Calculated properties

AgCuMg3Y3Zn [P-6], neutral Mg(Y), 27-atom supercell
functional: LDA
mean density of states in a window of roughly ±0.4 eV centred on EF: 0.771 states/eV per atom